Task: estimate the HISS result for orthorhombic SrPdNi in Imma, No. 74.
Answer: volume 18.5 Å^3/atom

Task: estimate the HISS result for MgCoGe in P4/nmm (-0.75% biaxial strain in the (001) plane) (remark: without LO-TO splitting).
Answer: ω_max(Γ) 326 1/cm

Q: What does DD-RSH-CAM give for hexagonal CaZnOTe in P63mc, No. 186?
A: The calculated direct band gap is 2.837 eV.

Task: estimate the DFT-PBEsol result for tetragonal Cd3ZnSe4 in I-42m, No. 121.
Answer: lowest zone-centre optic mode frequency (negative when imaginary) 44.64 1/cm

Q: What does AM05 give for cubic Mn2CoSn in F-43m, No. 216 (+2% biaxial (111) strain at constant perpendicular cell length) (remark: doubtful: the run may have ended in a false, metastable or unconverged electronic or spin state)?
A: The spin polarization P close to the Fermi level is -58.29 % and the largest single-site spin moment (m_max) is 3.392 μB.

Q: What does LAK give for TiPtCuIn in F-43m?
A: The density of electronic states g(E) within roughly 0.2 eV on either side of the Fermi level is 0.389 states/eV per atom and the ⟨vF⟩ is 2.969 10⁵ m/s.

Task: estimate the hybrid DFT (HSE06) result for rhombohedral BaRh2As in R-3m, No. 166.
Answer: density of electronic states g(E) within roughly 0.2 eV on either side of the Fermi level 0.281 states/eV per atom, ⟨vF⟩ 5.541 10⁵ m/s, G_VRH 24.51 GPa, Hill-averaged Young's modulus 66.70 GPa, C11 162.1 GPa and C12 78.18 GPa

Task: estimate the TM result for orthorhombic SnCSi in Imm2, No. 44.
Answer: density of electronic states g(E) within roughly 0.2 eV on either side of the Fermi level 0.198 states/eV per atom

Task: estimate the r2SCAN+rVV10 result for r-BN (uniaxial [11-20] strain of -1%).
Answer: lattice constant a 2.500 Å, c-axis length 9.677 Å, D_calc 2.375 g/cm3, mean distance to the closest neighbouring atom 1.436 Å, shortest N–neighbor distance in the first coordination shell 1.436 Å and longest N bond length in the first coordination shell 1.444 Å
Experimentally, unstrained BN (r-BN, R3m) has a = 2.504, c = 10.01 Å. Experimentally, unstrained BN (rhombohedral, R3m) has a density of 2.25 g/cm³.

Task: estimate the hybrid DFT (HSE06) result for monoclinic VPtGe in P21/m, No. 11 (remark: without LO-TO splitting).
Answer: ω_max(Γ) 337 1/cm

Q: What does DFT (r2SCAN) give for orthorhombic TaW4Nb in Cmm2, No. 35?
A: The bulk resistivity at room temperature is 8.6 micro-ohm cm.

Q: What does MACE-MPA-0 (machine-learned potential) give for hexagonal Hf2AlB6 in P6/mmm, No. 191?
A: The volume is 9.5 Å^3/atom.

Q: What does DFT-PBEsol give for Ba2CoGa in R3m (-0.5% uniaxial strain along [11-20]) (remark: doubtful)?
A: The ⟨vF⟩ is 2.079 10⁵ m/s.

Task: estimate the DFT (r2SCAN) result for orthorhombic ZnV2O6 in Amm2, No. 38 (under biaxial strain of +2% in the (001) plane).
Answer: strain energy 6.116 meV atom⁻¹ and mean in-plane stress (negative in compression) 3.291 GPa

Task: estimate the hybrid DFT (HSE06) result for super-Cmcm InSb (uniaxial [001] strain of +1.2%).
Answer: calculated band gap 0.00 eV
When unstrained InSb (zincblende, F-43m) is measured, the band gap is 0.18 eV (298 K).

Task: estimate the TASK result for trigonal Zr2Sn2PtS10 in P-3m1, No. 164.
Answer: electron effective mass m* 0.72 m₀

Q: What does DFT-PBEsol give for tetragonal BeAg2PbO4 in I-4, No. 82?
A: The ΔEf is -0.90 eV/atom.

Task: estimate the hybrid DFT (HSE06) result for orthorhombic Nb8Tl in Fmmm, No. 69.
Answer: ΔEf 0.08 eV/atom

Q: What does DFT (r2SCAN) give for B3PAsSb in Imm2 (at 6 GPa)?
A: The volume is 13.8 Å^3/atom.

Q: What does DFT-PBEsol give for Ti3Ir2NiZnAl2 in Amm2 (remark: without LO-TO splitting)?
A: The ω_max(Γ) is 358 1/cm.

Task: estimate the DFT (r2SCAN) result for cubic MoRhCu4 in F-43m, No. 216.
Answer: ΔEf 0.11 eV/atom

Q: What does revTPSS give for PtNiSe4 in C2/m?
A: The density of electronic states g(E) within roughly 0.2 eV on either side of the Fermi level is 0.400 states/eV per atom.

Task: estimate the DFT (r2SCAN) result for tetragonal Li3BiS4 in I-42m, No. 121.
Answer: D_calc 3.311 g/cm3, mean distance to the closest neighbouring atom 2.429 Å, lattice constant a 5.694 Å, c-axis length 11.08 Å and average distance between Li and its 4 nearest neighbours 2.437 Å

Q: What does mBEEF give for Ag2TeS in Cmc21?
A: The density of electronic states g(E) within roughly 0.2 eV on either side of the Fermi level is 0.072 states/eV per atom.